{"formula": "Si2CN4", "sg": "Pc", "case": "Fe substituting for Si, 1 in 8", "xc": "DFT (PBEsol)", "remark": "doubtful: it relaxed to a cell whose proportions differ from the given one's by over 8%", "ΔE_sub [eV]": 4.98}
{"formula": "Al6C3N2", "sg": "R-3m, No. 166", "case": "Se-on-C substitution (Se_{C}) (6-fold site), 1 out of 12", "xc": "mBEEF", "remark": "doubtful: it includes the strain energy of another functional's geometry", "ΔE_sub [eV]": 2.90}
{"formula": "V7Pt", "sg": "Im-3m", "case": "Cu substituting for Pt, 1 in 4", "xc": "MACE-MPA-0 (machine-learned potential)", "ΔE_sub [eV]": 1.85}
{"formula": "2H-Ge", "case": "substitutional Bi dopant (Bi_{Ge}), 1 out of 48", "xc": "PET-MAD-S 1.6 (machine-learned potential)", "ΔE_sub [eV]": 1.14}
{"formula": "HfTe5", "sg": "Cmcm", "case": "Sn substituting for Hf, 1 in 6", "xc": "PET-OMAD-S (machine-learned potential)", "remark": "doubtful: it includes the strain energy of another functional's geometry", "ΔE_sub [eV]": 3.47}
{"formula": "SrMg2Rh", "sg": "R3m, No. 160", "case": "Ca-on-Mg substitution (Ca_{Mg}) (site 1 of 2), 1 out of 16", "xc": "MACE-MPA-0 (machine-learned potential)", "ΔE_sub [eV]": 0.15}
{"formula": "Ti2C", "sg": "I41/amd, No. 141", "case": "Ta-on-Ti substitution (Ta_{Ti}), 1 out of 16", "xc": "DFT (PBEsol)", "ΔE_sub [eV]": 0.20}
{"formula": "ordered Mg0.25Cd0.5Hg0.25Te", "sg": "Pm, No. 6", "case": "Cu-on-Mg substitution (Cu_{Mg}), 1 out of 4", "xc": "optB88-vdW", "remark": "doubtful: it includes the strain energy of another functional's geometry", "ΔE_sub [eV]": 2.19}
{"formula": "La2CrAl3", "sg": "P63/mmc", "case": "W substituting for Cr, 1 in 6", "xc": "HSE06 hybrid DFT", "remark": "doubtful: it includes the strain energy of another functional's geometry", "ΔE_sub [eV]": 1.09}
{"formula": "Ca5Sn3H", "sg": "Fmmm, No. 69", "case": "Pb-on-Ca substitution (Pb_{Ca}) (4-fold site), 1 out of 20", "xc": "r2SCAN meta-GGA", "ΔE_sub [eV]": 0.97}
{"formula": "stannite Cu2FeSnS4", "case": "Mn-on-Cu substitution (Mn_{Cu}), 1 out of 8", "xc": "DFT (PBEsol)", "remark": "not the ground state", "ΔE_sub [eV]": 0.39}
{"formula": "Sc5Si6", "sg": "P2/m", "case": "Mg substituting for Sc (site 2 of 3), 1 in 20", "xc": "r2SCAN meta-GGA", "ΔE_sub [eV]": 2.04}
{"formula": "TaCo4Cu", "sg": "F-43m, No. 216", "case": "Au-on-Cu substitution (Au_{Cu}), 1 out of 4", "xc": "SevenNet-0 (machine-learned potential)", "ΔE_sub [eV]": -0.12}
{"formula": "NbPd5Ag2", "sg": "I4/mmm", "case": "In substituting for Pd (next to 4 Ag, 2 Nb and 6 Pd), 1 in 20", "xc": "optB88-vdW", "remark": "doubtful: it includes the strain energy of another functional's geometry", "ΔE_sub [eV]": 0.05}
{"formula": "MgAu14Cu", "sg": "P4/mmm", "case": "Zn substituting for Au (site 4 of 5), 1 in 28", "xc": "HSE06 hybrid DFT", "ΔE_sub [eV]": -0.33}
{"formula": "chalcopyrite MgGeAs2", "case": "Cu-on-Mg substitution (Cu_{Mg}), 1 out of 8", "xc": "r2SCAN meta-GGA", "ΔE_sub [eV]": 1.91}
{"formula": "Rb2VCl5Br", "sg": "I4mm", "case": "Cr substituting for V, 1 in 4", "xc": "MACE-MPA-0 (machine-learned potential)", "ΔE_sub [eV]": 0.99}
{"formula": "ilmenite-type ZnGeO3", "sg": "R-3", "case": "Se substituting for Zn, 1 in 8", "xc": "DFT (PBEsol)", "ΔE_sub [eV]": 4.84}
{"formula": "HfMnIr2", "sg": "Fm-3m, No. 225", "case": "Rh-on-Ir substitution (Rh_{Ir}), 1 out of 16", "xc": "vdW-DF2", "remark": "doubtful: it includes the strain energy of another functional's geometry", "ΔE_sub [eV]": -0.06}
{"formula": "TaNb2WS8", "sg": "Pmm2", "case": "Sb substituting for S (next to 1 Nb and 2 Ta), 1 in 16", "xc": "rVV10", "ΔE_sub [eV]": 2.41}
{"formula": "InGa4BAs6", "sg": "P-4m2", "case": "Al substituting for In, 1 in 4", "xc": "DFT (PBEsol)", "ΔE_sub [eV]": -0.71}
{"formula": "ilmenite-type LiNbO3", "case": "Ta-on-Li substitution (Ta_{Li}), 1 out of 8", "xc": "r2SCAN meta-GGA", "ΔE_sub [eV]": 2.28}
{"formula": "BaSc2O4", "sg": "I41/amd, No. 141", "case": "Pb-on-Sc substitution (Pb_{Sc}), 1 out of 8", "xc": "DFT (PBEsol)", "ΔE_sub [eV]": 6.78}
{"formula": "half-Heusler MgNiSb", "case": "Ag-on-Mg substitution (Ag_{Mg}), 1 out of 8", "xc": "BLYP", "remark": "doubtful: it includes the strain energy of another functional's geometry", "ΔE_sub [eV]": 1.48}